First-principles data

Q: What does r2SCAN meta-GGA give for the Si<sub>N</sub>-V<sub>N</sub> associate in β-Si<sub>3</sub>N<sub>4</sub> (charge 0, on the N site with 3 Si at 1.73 Å and the N site with 3 Si at 1.73 to 1.74 Å) (remark: leaves out electrons in basins with no nucleus)?
A: The 2-atom average of the N net atomic charge (Bader) at 3.0 Å from the defect center is -2.29 e, the 2-atom average of the Si net atomic charge (Bader) at 3.0 Å from the defect center is 1.90 e, the q<sub>Bader</sub>(N) for one atom 3.2 Å from the defect center is -2.28 e, the 3-atom average of the N net atomic charge (Bader) at 3.8 Å from the defect center is -2.31 e and the q<sub>Bader</sub>(N) for one atom 5.2 Å from the defect center is -2.31 e.